DFT results

At the r²SCAN+rVV10 level, TaWS<sub>2</sub>Se<sub>2</sub> in P-6m2 (biaxially strained by +3% in the (0001) plane) shows a density of states N(E) averaged over approximately E<sub>F</sub> ± 0.2 eV of 0.431 states/eV per atom.